amorphous InGaZnO4 of low density (5.53 g/cm³), O atom (bonded to 2 In, 1 Ga and 1 Zn; 3.01 Å from the defect) at interstitial H (charge +1; as a hydroxyl; nearest metals Zn at 2.4 Å, Ga at 2.6 Å, Ga at 2.6 Å, In at 3.1 Å and Zn at 3.2 Å) by HSE06 on r²SCAN geometries (remark: such values missed their lab check; a learned potential made the glass) => quadrupole coupling C_Q of ¹⁷O 3.19 MHz